RPBE//rev-vdW-DF2 gives the reaction Ru(C2H5)Cp(CO)2* + O* → Ru(CH3CH)Cp(CO)2* + OH* on Ru(0001) precovered with 5.0 O per nm² (1.59 nm² cell) (remark: the clean surface's cell may differ in width) a ΔEa,app (covered − clean), with gas-phase reference states of 1.08 eV.
optB88-vdW//rev-vdW-DF2 predicts that the reaction Rh(cod)(Cp)* → Rh(cod)* + (Cp)* on Rh(111) precovered with 5.1 O per nm² (1.57 nm² cell, cod: 1,5-cyclooctadiene) (remark: the same calculation in rev-vdW-DF2 missed its lab check on clean surfaces' barriers; the clean surface's value is doubtful; the saddle is mainly another motion than the bond's breaking) has a ΔEa,app (covered − clean), with gas-phase reference states of 0.06 eV.
rev-vdW-DF2 gives the reaction CH3OH* → CH2OH* + H* on Mo(110) precovered with 1.7 PhEt per nm² (1.75 nm² cell, PhEt: ethylbenzene) (remark: this method missed its lab check on clean surfaces' barriers; the search may have missed a lower arrangement of the layer; the clean surface's cell may differ in width) a ΔEa,app (covered − clean), with gas-phase reference states of 0.15 eV.
r2SCAN+rVV10//rev-vdW-DF2 predicts that the reaction Ni(iPr-amd)2* → Ni(CH3CH(CH2)NC(CH3)NCH(CH3)CH3)(iPr-amd)* + H* on Al/Ni-terminated NiAl(110) precovered with 2.4 CH3 per nm² (1.64 nm² cell, iPr-amd: N,N'-diisopropylacetamidinate) (remark: the same calculation in rev-vdW-DF2 missed its lab check on clean surfaces' barriers; the clean surface was searched harder than the layer; it binds differently on the clean surface) has a ΔEa,app (covered − clean), with gas-phase reference states of 1.03 eV.
rev-vdW-DF2 predicts that HCOO* dissociation to CO2* + H* on F/Ir(111) with 13.6 F atoms/nm² (periodic surface cell of 1.03 square nanometres) (remark: this method missed its lab check on clean surfaces' barriers; the barrier may be too high, as the path starts above the reactants' lowest state; the saddle is mainly another motion than the bond's breaking; it binds differently on the clean surface) has a ΔEa,app (covered − clean), with gas-phase reference states of 0.23 eV.
optB88-vdW//rev-vdW-DF2 gives the reaction Mo(N(CH3)2)4* → Mo(CH3NCH2)(N(CH3)2)3* + H* on Si-terminated tetragonal MoSi2(112) precovered with 15.7 Si per nm² (1.65 nm² cell) (remark: the same calculation in rev-vdW-DF2 missed its lab check on clean surfaces' barriers; the barrier may be too high, as the path starts above the reactants' lowest state; the layer rearranges into a lower form than its reference; the search may have missed a lower arrangement of the layer; the layer is metastable; the clean surface's value is doubtful; it binds differently on the clean surface) a ΔEa,app (covered − clean), with gas-phase reference states of -1.28 eV.
r2SCAN+rVV10//rev-vdW-DF2 gives the reaction SiH4* → SiH3* + H* on Ni/Si-terminated NiSi(111) precovered with 1.9 (Cp) per nm² (1.54 nm² cell) (remark: the same calculation in rev-vdW-DF2 missed its lab check on clean surfaces' barriers; the surface itself rearranges; the clean surface's cell may differ in width; the clean surface's value is doubtful; it binds differently on the clean surface; the top lies below the separated reactants or products) a ΔEa,app (covered − clean), with gas-phase reference states of -0.35 eV.
optB88-vdW//rev-vdW-DF2 gives the reaction AlH3(N(CH3)3)* → AlH2(N(CH3)3)* + H* on Al-terminated θ-CuAl2(001) precovered with 1.1 acac per nm² (1.83 nm² cell, acac: acetylacetonate) (remark: the same calculation in rev-vdW-DF2 missed its lab check on clean surfaces' barriers; the clean surface's cell may differ in width) a ΔEa,app (covered − clean), with gas-phase reference states of -0.01 eV.
rev-vdW-DF2 gives the reaction Co(Cp)* → Co(cyclo[CCHCHCHCH])* + H* on Si-terminated CoSi2(111) precovered with 2.0 Co(Cp) per nm² (periodic surface cell of 1.49 square nanometres) (remark: this method missed its lab check on clean surfaces' barriers; only an estimate, as no saddle converged; the clean surface's cell may differ in width; it binds differently on the clean surface) a ΔEa,app (covered − clean), with gas-phase reference states of 0.42 eV.